Simulation summary

r2SCAN+rVV10 gives a (01-11) slab of Cs3BiO (P31) (remark: may be polar) a surface formation energy of 0.3 J/m^2.
r2SCAN meta-GGA predicts that CaB5C2N2H3 (Cmc21) has a theoretical minimum vertical gap between the valence and conduction bands of 2.12 eV.
r2SCAN+U gives Mg3RuW4O16 (P-1) a ρ of 7.37 g cm⁻³ and an energy relative to competing phases of 41 meV/atom.
r2SCAN meta-GGA gives Ca4Bi2O (Pnma) a bulk modulus of 39 GPa.
r2SCAN+D4 predicts that the (001) surface of U2GeSe (C2/c) has a surface formation energy of 1.0 J/m^2.
r2SCAN meta-GGA predicts that LaBiO4 (P21) has a theoretical bandgap energy of 1.4 eV.
r2SCAN+rVV10 gives the (010) surface of HgF2·H2O (P-1) an ionization potential (semilocal DFT) of 8.07 eV and a semilocal EA of 5.80 eV.
r2SCAN meta-GGA predicts that a (1 0 0) slab of Hf12Os9Au5 (Cmmm) has an electron work function of 4.8 eV.
r2SCAN meta-GGA predicts that a (0 0 1) slab of Mg5RhPd5Pb (P4/mmm) has a r2SCAN energy change on adsorption of H2S without dissociation of -0.17 eV.
r2SCAN+rVV10 predicts that ordered Mg0.5Zn6.5P2Se4 (P-42m) has a ΔE_f of -0.6 eV atom⁻¹.
r2SCAN+rVV10 gives IrSiTe (C2/c) a bulk modulus of 148 GPa.
r2SCAN meta-GGA gives LuP2O2N3 (Pnma) a ΔE_f of -1.8 eV atom⁻¹.
r2SCAN meta-GGA predicts that SrIrZn (Cmcm) has a V/N of 21 Å^3/atom.
r2SCAN+D4 gives CuAl2O3(OH) (Cm) a magnetization M of 0.0 μ_B/atom.
r2SCAN+rVV10 gives ordered Mg0.45Cd0.05Zn0.5O (Pm) a ΔE_f of -2.2 eV atom⁻¹.
r2SCAN meta-GGA gives Cu12Si (Im-3) a theoretical bandgap energy of 0.0 eV.